{"formula": "Si–Si cleavage through HF-assisted water attack on SiH(SiH3)2-SiH3 (a molecular model of silicon) in aqueous solution", "case": "3 extra explicit H2O, [etchant] = 1 M, direct route, no adduct", "xc": "ωB97M-V/SMD//B3LYP-D4", "remark": "this method missed its lab check", "Gibbs energy of activation at 25 °C taken as the largest increase from the reactants or any preceding minimum [kJ mol⁻¹]": 153.6, "decadic logarithm of the Eyring–Polanyi rate per bond in s⁻¹ at 25 °C with etchant at 1 mol dm⁻³": -14.1, "log k2 (Eyring, per bond, k2 in M⁻¹ s⁻¹, 25 °C, infinite dilution)": -14.1}
{"formula": "Si-O scission by HO2⁻(aq) (no O-O scission in the anion, SiO2 modeled as the cluster SiF3-OSi(OH)3)", "case": "plus 3 explicit H2O, etchant conc. 1 M, proceeding associatively on a path other than the lowest found", "xc": "PBE0-D3(BJ)/SMD//B3LYP-D4", "remark": "this method missed its lab check; the vibrations don't confirm a saddle", "Gibbs energy of activation at 25 °C taken as the largest increase from the reactants or any preceding minimum [kJ mol⁻¹]": 59.4}
{"formula": "breaking of the Ti-O bond in a cluster model of TiO2, TiF3-OTi(OH)3, on reaction with HF in the aqueous phase", "case": "1 M etchant, 3 more waters treated explicitly, bond from the metal to the incoming group forms first", "xc": "ωB97M-V/C-PCM//B3LYP-D4", "remark": "this method missed its lab check; rough, as its top isn't a saddle; the metal has fewer neighbors than in many solids, so may react far more easily than its film; the metal may hold too few waters; ωB97M-V's barriers on metals are below measured ones; forms with a further bridge, which can be much lower, were left out", "Gibbs energy of activation at 25 °C taken as the largest increase from the reactants or any preceding minimum [kJ mol⁻¹]": 71.2, "decadic logarithm of the Eyring–Polanyi rate per bond in s⁻¹ at 25 °C with etchant at 1 mol dm⁻³": 0.3}
{"formula": "Ti–O scission reaction between HCl and a water-solvated titanium silicate cluster (Ti(OH)3-OSi(OH)3)", "case": "microsolvated by 3 additional H2O, c(preassociated etchant) = 1 mol/L, entering ligand first adds to the metal center", "xc": "ωB97M-V/C-PCM//B3LYP-D4", "remark": "this method missed its lab check; the metal has fewer neighbors than in many solids, so may react far more easily than its film; the metal may hold too few waters; ωB97M-V's barriers on metals are below measured ones; forms with a further bridge, which can be much lower, were left out", "Gibbs energy of activation at 25 °C taken as the largest increase from the reactants or any preceding minimum [kJ mol⁻¹]": 44.7, "lg(k/s⁻¹) per bond from Eyring theory at 25 °C and c(preassociated etchant) = 1 mol/L": 5.0}
{"formula": "aqueous-phase Si–N bond cleavage by H2O in the silicon nitride model cluster Si(OH)3-NH2", "case": "pure water, 6 explicit water molecules added, associative alternative to the lowest pathway identified", "xc": "ωB97M-V/SMD//B3LYP-D4", "remark": "this method missed its lab check; ωB97M-V's Si-N barriers are far below those from measured etch rates", "Gibbs energy of activation at 25 °C taken as the largest increase from the reactants or any preceding minimum [kJ mol⁻¹]": 53.4}
{"formula": "breaking of the Zr-O bond in a cluster model of ZrO2, ZrF3-OZr(OH)3, on reaction with HF in the aqueous phase", "case": "1 M etchant, 3 more waters treated explicitly, bond from the metal to the incoming group forms first", "xc": "LC-ωPBE-D3(BJ)/SMD//B3LYP-D4", "remark": "this method missed its lab check; another path, with a much lower barrier, may be taken instead; the metal has fewer neighbors than in many solids, so may react far more easily than its film; the metal may hold too few waters; ωB97M-V's barriers on metals are below measured ones; forms with a further bridge, which can be much lower, were left out", "Gibbs energy of activation at 25 °C taken as the largest increase from the reactants or any preceding minimum [kJ mol⁻¹]": 56.6, "decadic logarithm of the Eyring–Polanyi rate per bond in s⁻¹ at 25 °C with etchant at 1 mol dm⁻³": 2.9}
{"formula": "aqueous cleavage of the Si-O bond of Si(OH)-O at a bridgehead of the cage Si(OSiH2O)3SiH (a cluster model of SiO2) by acid hydrolysis with H3O⁺", "case": "plus 3 explicit H2O, etchant conc. 1 M, proceeding associatively on a path other than the lowest found", "xc": "r²SCAN-D4/SMD//B3LYP-D4", "remark": "this method missed its lab check; probably too high, as the hydronium must stay beside the bond", "Gibbs energy of activation at 25 °C taken as the largest increase from the reactants or any preceding minimum [kJ mol⁻¹]": 93.0}
{"formula": "Nb–O bond cleavage in NbO(OH)2-ONbO(OH)2 (a cluster model of Nb2O5) by HF together with H3O⁺ in aqueous solution", "case": "3 further explicit waters, etchant at 1 mol/L, its parts already together, a second alternative to the lowest path found, a path on which the metal first binds the new group", "xc": "LC-ωPBE-D3(BJ)/SMD//B3LYP-D4", "remark": "this method missed its lab check; rough, as a constrained structure stands in for a saddle; the metal has fewer neighbors than in many solids, so may react far more easily than its film; the metal may hold too few waters; ωB97M-V's barriers on metals are below measured ones; forms with a further bridge, which can be much lower, were left out", "Gibbs energy of activation at 25 °C taken as the largest increase from the reactants or any preceding minimum [kJ mol⁻¹]": 52.9}
{"formula": "Si–O bond cleavage in SiF3-OSiH3 (SiO2 cluster model) by HF with acetic acid in aqueous solution", "case": "associative reaction path, 1 M etchant as a preformed complex, 3 added explicit waters", "xc": "PBE0-D3(BJ)/SMD//B3LYP-D4", "remark": "this method missed its lab check", "Gibbs energy of activation at 25 °C taken as the largest increase from the reactants or any preceding minimum [kJ mol⁻¹]": 30.9, "lg(k/s⁻¹) per bond from Eyring theory at 25 °C and c(preassociated etchant) = 1 mol/L": 7.4}
{"formula": "H3O⁺-mediated Ge–O bond hydrolysis in Ge(OH)F2–OGe(OH)3 (GeO2 cluster model) in aqueous solution", "case": "explicit solvation by 3 further H2O, 1 mol dm⁻³ etchant, by an associative mechanism", "xc": "ωB97M-V/C-PCM//B3LYP-D4", "remark": "this method missed its lab check; probably too high, as the hydronium must stay beside the bond", "Gibbs energy of activation at 25 °C taken as the largest increase from the reactants or any preceding minimum [kJ mol⁻¹]": 65.3, "decadic logarithm of the Eyring–Polanyi rate per bond in s⁻¹ at 25 °C with etchant at 1 mol dm⁻³": 1.3}
{"formula": "the aqueous cleavage of the Si-O bond of SiF3-OSi(OH)3 (a cluster model of SiO2) by H3PO4 with H3O⁺", "case": "3 further explicit waters, etchant at 1 mol/L, its parts already together, an alternative to the lowest path found, associative path", "xc": "ωB97M-V/SMD//B3LYP-D4", "remark": "this method missed its lab check", "Gibbs energy of activation at 25 °C taken as the largest increase from the reactants or any preceding minimum [kJ mol⁻¹]": 53.1}
{"formula": "reaction of the F⁻ anion with the silicon nitride model compound Si(NH2)2(OH)-NHSiH3 to break the Si–N bond under aqueous conditions", "case": "plus 3 explicit H2O, etchant conc. 1 M, proceeding associatively on a path other than the lowest found", "xc": "PBE0-D3(BJ)/SMD//B3LYP-D4", "remark": "this method missed its lab check; ωB97M-V's Si-N barriers are far below those from measured etch rates", "Gibbs energy of activation at 25 °C taken as the largest increase from the reactants or any preceding minimum [kJ mol⁻¹]": 70.2}
{"formula": "breaking of the In-N bond in a cluster model of InN, In(OH)F(H2O)-NHIn(OH)2(H2O), on reaction with HF in the aqueous phase", "case": "1 M etchant, 3 more waters treated explicitly, bond from the metal to the incoming group forms first", "xc": "PBE0-D3(BJ)/SMD//B3LYP-D4", "remark": "this method missed its lab check; the metal has fewer neighbors than in many solids, so may react far more easily than its film; the metal may hold too few waters; ωB97M-V's barriers on metals are below measured ones; forms with a further bridge, which can be much lower, were left out", "Gibbs energy of activation at 25 °C taken as the largest increase from the reactants or any preceding minimum [kJ mol⁻¹]": 59.1, "decadic logarithm of the Eyring–Polanyi rate per bond in s⁻¹ at 25 °C with etchant at 1 mol dm⁻³": 2.4}
{"formula": "the aqueous cleavage of the Si-Si bond of Si(SiH3)2(OH)-SiH3 (a cluster model of silicon) by HF2⁻", "case": "6 further explicit waters, etchant at 1 mol/L, associative path", "xc": "PBE0-D3(BJ)/SMD//B3LYP-D4", "remark": "this method missed its lab check", "Gibbs energy of activation at 25 °C taken as the largest increase from the reactants or any preceding minimum [kJ mol⁻¹]": 87.8, "decadic logarithm of the Eyring–Polanyi rate per bond in s⁻¹ at 25 °C with etchant at 1 mol dm⁻³": -2.6}
{"formula": "the aqueous cleavage of the Si-O bond of SiF-O at a corner of the cage Si4O6, whose other corners bear H (a cluster model of SiO2) by HF with H3O⁺", "case": "3 further explicit waters, etchant at 1 mol/L, its parts already together, associative path", "xc": "r²SCAN-D4/SMD//B3LYP-D4", "remark": "this method missed its lab check", "Gibbs energy of activation at 25 °C taken as the largest increase from the reactants or any preceding minimum [kJ mol⁻¹]": 43.2, "lg(k/s⁻¹) per bond from Eyring theory at 25 °C and c(preassociated etchant) = 1 mol/L": 5.2}
{"formula": "the aqueous cleavage of the Zr-O bond of Zr(OH)3-OZr(OH)3 (a cluster model of ZrO2) by H3PO4", "case": "3 further explicit waters, etchant at 1 mol/L, a path on which the metal first binds the new group", "xc": "LC-ωPBE-D3(BJ)/SMD//B3LYP-D4", "remark": "this method missed its lab check; the metal has fewer neighbors than in many solids, so may react far more easily than its film; the metal may hold too few waters; ωB97M-V's barriers on metals are below measured ones; forms with a further bridge, which can be much lower, were left out", "Gibbs energy of activation at 25 °C taken as the largest increase from the reactants or any preceding minimum [kJ mol⁻¹]": 68.6, "decadic logarithm of the Eyring–Polanyi rate per bond in s⁻¹ at 25 °C with etchant at 1 mol dm⁻³": 0.8}
{"formula": "OH⁻-induced splitting of SiH3-GeH3 (SiGe model cluster) at its Si–Ge bond under aqueous conditions", "case": "explicit solvation by 3 further H2O, 1 mol dm⁻³ etchant, by an associative mechanism", "xc": "ωB97M-V/C-PCM//B3LYP-D4", "remark": "this method missed its lab check; ωB97M-V's barriers for Ge and SiGe are far above those from measured etch rates", "Gibbs energy of activation at 25 °C taken as the largest increase from the reactants or any preceding minimum [kJ mol⁻¹]": 45.9, "decadic logarithm of the Eyring–Polanyi rate per bond in s⁻¹ at 25 °C with etchant at 1 mol dm⁻³": 4.8}
{"formula": "the aqueous cleavage of the Si-H bond of Si(SiH3)(PH2)(OH)-H (a cluster model of silicon with phosphorus) by F⁻", "case": "3 further explicit waters, etchant at 1 mol/L, an alternative to the lowest path found, associative path", "xc": "r²SCAN-D4/SMD//B3LYP-D4", "remark": "this method missed its lab check", "Gibbs energy of activation at 25 °C taken as the largest increase from the reactants or any preceding minimum [kJ mol⁻¹]": 65.1}
{"formula": "hydrolytic cleavage of the germanium–silicon bond of the SiGe model compound Ge(SiH3)(OH)2-SiH3 facilitated by aqueous NH3", "case": "explicit solvation by 3 further H2O, 1 mol dm⁻³ etchant, by an associative mechanism", "xc": "LC-ωPBE-D3(BJ)/SMD//B3LYP-D4", "remark": "this method missed its lab check; ωB97M-V's barriers for Ge and SiGe are far above those from measured etch rates", "Gibbs energy of activation at 25 °C taken as the largest increase from the reactants or any preceding minimum [kJ mol⁻¹]": 117.7, "decadic logarithm of the Eyring–Polanyi rate per bond in s⁻¹ at 25 °C with etchant at 1 mol dm⁻³": -7.8}
{"formula": "breaking of the Si-O bond in a cluster model of SiO2, Si(OH)F2-OSi(OH)3, on reaction with HF in the aqueous phase", "case": "explicit solvation by 3 further H2O, 1 mol dm⁻³ etchant, by an associative mechanism", "xc": "ωB97M-V/C-PCM//B3LYP-D4", "remark": "this method missed its lab check", "Gibbs energy of activation at 25 °C taken as the largest increase from the reactants or any preceding minimum [kJ mol⁻¹]": 34.8, "decadic logarithm of the Eyring–Polanyi rate per bond in s⁻¹ at 25 °C with etchant at 1 mol dm⁻³": 6.7}
{"formula": "aqueous Si(NH2)3-N(CH3)SiH3 + F⁻ reaction (Si–N cleavage, SiCN cluster model)", "case": "explicit solvation by 3 further H2O, 1 mol dm⁻³ etchant, by an associative mechanism", "xc": "LC-ωPBE-D3(BJ)/SMD//B3LYP-D4", "remark": "this method missed its lab check; ωB97M-V's Si-N barriers are far below those from measured etch rates", "Gibbs energy of activation at 25 °C taken as the largest increase from the reactants or any preceding minimum [kJ mol⁻¹]": 82.2, "decadic logarithm of the Eyring–Polanyi rate per bond in s⁻¹ at 25 °C with etchant at 1 mol dm⁻³": -1.6}
{"formula": "aqueous oxidation of the Ge-Ge bond of GeH(SiH3)2-GeH3 (a cluster model of SiGe) by HO2⁻", "case": "concerted oxidation pathway, an alternative to the lowest one located, 3 additional explicit waters, etchant concentration 1 mol/L", "xc": "ωB97M-V/SMD//B3LYP-D4", "remark": "this method missed its lab check; ωB97M-V's barriers for Ge and SiGe are far above those from measured etch rates", "Gibbs energy of activation at 25 °C taken as the largest increase from the reactants or any preceding minimum [kJ mol⁻¹]": 116.8}
{"formula": "the aqueous cleavage of the Si-N bond of Si(OH)F2-NHSiH3 (a cluster model of silicon nitride) by H3PO4", "case": "3 further explicit waters, etchant at 1 mol/L, associative path", "xc": "ωB97M-V/SMD//B3LYP-D4", "remark": "this method missed its lab check; ωB97M-V's Si-N barriers are far below those from measured etch rates", "Gibbs energy of activation at 25 °C taken as the largest increase from the reactants or any preceding minimum [kJ mol⁻¹]": 32.7, "decadic logarithm of the Eyring–Polanyi rate per bond in s⁻¹ at 25 °C with etchant at 1 mol dm⁻³": 7.1, "log k2 (Eyring, per bond, k2 in M⁻¹ s⁻¹, 25 °C, infinite dilution)": 7.1}
{"formula": "OH⁻-induced rupture of the Ge–Ge bond in the model germanium cluster GeH2(GeH3)-GeH3 in water with N(CH3)4⁺ present", "case": "with 3 extra waters treated explicitly, 1 mol L⁻¹ preassembled etchant, direct pathway involving no adduct", "xc": "r²SCAN-D4/SMD//B3LYP-D4", "remark": "this method missed its lab check; ωB97M-V's barriers for Ge and SiGe are far above those from measured etch rates", "Gibbs energy of activation at 25 °C taken as the largest increase from the reactants or any preceding minimum [kJ mol⁻¹]": 95.7, "lg(k/s⁻¹) per bond from Eyring theory at 25 °C and c(preassociated etchant) = 1 mol/L": -4.0}